| Crystal | Case | Method | Remark | E_des of the etch product [eV] |
|---|---|---|---|---|
| amorphous form of HfOF2 | reaction HfH3* + F* → Hf vacancy + HfH3F(g) at a top Hf atom (originally bonded to 6 F), periodic surface cell, 1.39 nm² in area | rev-vdW-DF2//r2SCAN+rVV10 | not checked against measurements; one site of one small amorphous model | 3.49 |
| α-AlF3(01-12) at its sixfold site | reaction Al(dmae)3* → Al vacancy + Al(dmae)3(g) (dmae = 2-dimethylaminoethoxide) at a top Al atom (originally bonded to 6 F), 1.92 nm² cell | HSE06-D3(BJ)//r2SCAN+rVV10 | not checked against measurements; a state may be metastable | 5.86 |
| F-covered monoclinic ZrO2(-111), 18.0 F atoms/nm² | reaction ZrCl4* → Zr vacancy + ZrCl4(g) at a top Zr atom (originally bonded to 6 F; already out on the surface, 6.4 Å from its lattice site), reconstructed surface, 1.33 nm² cell | r2SCAN+rVV10 | not checked against measurements; a state may be metastable; the surface has many rebuilt forms, and lower ones may exist; the surface is metastable, as it has a lower form | 2.09 |
| HfF4 surface with (-111) orientation | reaction Hf(OCH3)3* + F* → Hf vacancy + HfF(OCH3)3(g) at a top Hf atom (originally bonded to 6 F), periodic surface cell, 1.78 nm² in area | HSE06-D3(BJ)//r2SCAN+rVV10 | not checked against measurements | 3.52 |
| ZnF2(110) | reaction Zn(OiPr)2* → Zn vacancy + Zn(OiPr)2(g) at a top Zn atom (originally bonded to 5 F), 1.65 nm² cell | RPBE//r2SCAN+rVV10 | not checked against measurements; a state may be metastable | 0.89 |
| fluorinated α-Al2O3(0001), with 10.2 F per nm² | reaction Al(CH3COO)2* + F* → Al vacancy + AlF(CH3COO)2(g) at a top Al atom (originally bonded to 3 F and 3 O), in a rebuilt form of the surface, 1.37 nm² cell | ωB97M-V//r2SCAN+rVV10 | not checked against measurements; the surface has many rebuilt forms, and lower ones may exist | 6.23 |
| GaF3(01-12) with one added GaF3 unit | reaction Ga(PMe3)2* + 3 F* → GaF3(PMe3)2(g) at the added Ga atom (originally bonded to 6 F), periodic surface cell, 2.01 nm² in area | r2SCAN+rVV10 | not checked against measurements; a state may be metastable | 3.99 |
| MgF2 surface with (110) orientation | reaction MgI2* → Mg vacancy + MgI2(g) at a top Mg atom (originally bonded to 5 F), periodic surface cell, 1.58 nm² in area | HSE06-D3(BJ)//r2SCAN+rVV10 | not checked against measurements; a state may be metastable | 3.94 |
| 5-coordinated surface site of ScF3 (100) | reaction Sc(OH)* + 2 F* → Sc vacancy + ScF2(OH)(g) at a top Sc atom (originally bonded to 5 F), periodic surface cell, 1.62 nm² in area | ωB97M-V//r2SCAN+rVV10 | not checked against measurements; includes a rearrangement of the surface; the vacancy's form may be peculiar to r2SCAN+rVV10 | 5.65 |